Q: What does r2SCAN-D4//ωB97X-D3(BJ) give for the gas-phase protolysis Hf(NH2)2Cl2 + NH3 → Hf(NH2)3Cl + HCl (remark: the same calculation in ωB97M-V missed its lab check on transition metals' reaction enthalpies)?
A: The ΔH of reaction at 298 K is 96.0 kJ mol⁻¹.

Q: What does r2SCAN-D4//PBE0-D3(BJ) give for the gas-phase reaction CH2CCHNCH2 → CH2CCH + CH2N (remark: not checked against measurements)?
A: The molar reaction enthalpy at 298 K is 247.1 kJ mol⁻¹.

Q: What does PW6B95-D3(BJ)//ωB97X-D3(BJ) give for the gas-phase insertion TaH3Cp2 + SiCl2 → TaH2(SiHCl2)Cp2 (remark: the same calculation in ωB97M-V missed its lab check on transition metals' reaction enthalpies)?
A: The ΔH of reaction at 298 K is -228.1 kJ mol⁻¹.

Q: What does PW6B95-D3(BJ)//ωB97X-D3(BJ) give for the gas-phase ligand exchange Co(tmeda)Cl2 + SiH(CH3)3 → CoH(tmeda)Cl + SiCl(CH3)3 (tmeda: tetramethylethylenediamine) (remark: not checked against measurements)?
A: The ΔH of reaction at 298 K is 71.2 kJ mol⁻¹.

Q: What does PW6B95-D3(BJ)//ωB97X-D3(BJ) give for gas-phase ligand exchange between RhF6 and GeH4 to form RhHF5 and GeH3F (remark: not checked against measurements; a species has a lower, rearranged form)?
A: The ΔH of reaction at 298 K is -114.8 kJ mol⁻¹.

Q: What does PBE0-D3(BJ)//ωB97X-D3(BJ) give for the vapor-phase conversion of ZrCl4 to Zr(N(CH3)2)Cl3 by protonolysis with HN(CH3)2 (byproduct HCl) (remark: the same calculation in ωB97M-V missed its lab check on transition metals' reaction enthalpies)?
A: The ΔH of reaction at 298 K is 58.0 kJ mol⁻¹.

Task: estimate the r2SCAN-D4//ωB97X-D3(BJ) result for the gas-phase protolysis BCl(OCH3)2 + CH3OH → B(OCH3)3 + HCl.
Answer: ΔH of reaction at 298 K -42.9 kJ mol⁻¹

Task: estimate the ωB97M-V//ωB97X-D3(BJ) result for the gas-phase protolysis MoO2Br2 + CH3CH2OH → MoO2(CH3CH2O)Br + HBr (remark: this method missed its lab check on transition metals' reaction enthalpies).
Answer: ΔH of reaction at 298 K 1.7 kJ mol⁻¹, Gibbs free energy change for the reaction at 100 °C and 1 bar 8.0 kJ mol⁻¹, Gibbs free energy change for the reaction at 200 °C and 1 bar 10.2 kJ mol⁻¹, Gibbs free energy change for the reaction at 300 °C and 1 bar 12.3 kJ mol⁻¹ and Gibbs free energy change for the reaction at 400 °C and 1 bar 14.5 kJ mol⁻¹

Task: estimate the PW6B95-D3(BJ)//ωB97X-D3(BJ) result for the gas-phase oxidative addition Rh(hfac)(CO)2 + Si2H6 → Rh(SiH3)2(hfac)(CO)2 (hfac: hexafluoroacetylacetonate) (remark: the same calculation in ωB97M-V missed its lab check on transition metals' reaction enthalpies).
Answer: ΔH of reaction at 298 K -36.3 kJ mol⁻¹

Task: estimate the ωB97M-V//ωB97X-D3(BJ) result for the gas-phase oxidative addition NbHCp2 + SiH4 → NbH2(SiH3)Cp2 (remark: this method missed its lab check on transition metals' reaction enthalpies).
Answer: ΔH of reaction at 298 K -114.3 kJ mol⁻¹, Gibbs free energy change for the reaction at 100 °C and 1 bar -48.4 kJ mol⁻¹, Gibbs free energy change for the reaction at 200 °C and 1 bar -31.0 kJ mol⁻¹, Gibbs free energy change for the reaction at 300 °C and 1 bar -13.8 kJ mol⁻¹ and Gibbs free energy change for the reaction at 400 °C and 1 bar 3.1 kJ mol⁻¹

Task: estimate the PBE0-D3(BJ)//ωB97X-D3(BJ) result for the protolytic elimination of CH4 from Al(CH3)(OH)Cl + H2O to form Al(OH)2Cl in the gas phase.
Answer: ΔH of reaction at 298 K -117.7 kJ mol⁻¹

Task: estimate the r2SCAN-D4//ωB97X-D3(BJ) result for the protolytic elimination of HF from HfFI3 + HI to form HfI4 in the gas phase (remark: the same calculation in ωB97M-V missed its lab check on transition metals' reaction enthalpies).
Answer: ΔH of reaction at 298 K 44.4 kJ mol⁻¹

Q: What does PBE0-D3(BJ)//ωB97X-D3(BJ) give for the gas-phase protolysis Cu(dmap)2 + HN(CH3)2 → Cu(N(CH3)2)(dmap) + Hdmap (Hdmap: 1-dimethylamino-2-propanol, dmap: 1-dimethylamino-2-propoxide) (remark: the same calculation in ωB97M-V missed its lab check on transition metals' reaction enthalpies)?
A: The ΔH of reaction at 298 K is 87.2 kJ mol⁻¹.

Q: What does r2SCAN-D4//ωB97X-D3(BJ) give for the gas-phase protolysis Pt(CH3O)2F4 + CH3OH → Pt(CH3O)3F3 + HF (remark: the same calculation in ωB97M-V missed its lab check on transition metals' reaction enthalpies; strong spin-orbit coupling is left out)?
A: The ΔH of reaction at 298 K is -41.7 kJ mol⁻¹.

Task: estimate the ωB97M-V//ωB97X-D3(BJ) result for the protolytic elimination of HCl from PtClI(CO)2 + HI to form PtI2(CO)2 in the gas phase (remark: this method missed its lab check on transition metals' reaction enthalpies).
Answer: ΔH of reaction at 298 K -52.6 kJ mol⁻¹, Gibbs free energy change for the reaction at 100 °C and 1 bar -47.5 kJ mol⁻¹, Gibbs free energy change for the reaction at 200 °C and 1 bar -45.6 kJ mol⁻¹, Gibbs free energy change for the reaction at 300 °C and 1 bar -43.7 kJ mol⁻¹ and Gibbs free energy change for the reaction at 400 °C and 1 bar -41.6 kJ mol⁻¹

Q: What does ωB97M-V//ωB97X-D3(BJ) give for the protolytic elimination of HF from Nb(OH)F4 + H2O to form Nb(OH)2F3 in the gas phase (remark: this method missed its lab check on transition metals' reaction enthalpies)?
A: The ΔH of reaction at 298 K is 30.3 kJ mol⁻¹, the Gibbs free energy change for the reaction at 100 °C and 1 bar is 32.4 kJ mol⁻¹, the Gibbs free energy change for the reaction at 200 °C and 1 bar is 32.7 kJ mol⁻¹, the Gibbs free energy change for the reaction at 300 °C and 1 bar is 32.9 kJ mol⁻¹ and the Gibbs free energy change for the reaction at 400 °C and 1 bar is 32.9 kJ mol⁻¹.